{"compound": "CsCdGaF₆", "space_group": "Pnma, No. 62", "method": "HSE06 hybrid DFT", "magnetic moment [Bohr magnetons per atom]": 0.00}